DFT results

r2SCAN with HSE06 band edges run on ordered Ge0.25Si0.75 in No. 115, Ag_Si defect, at the 2g position of the ordered alloy, a site surrounded by 2 Si and 2 Ge atoms at 2.38 Å on average, with chemical potentials set to their elemental values (remark: not checked against measurements) finished: formation energy with Fermi level in mid gap = 2.65 eV, most stable charge with Fermi level in mid gap = 0.00 e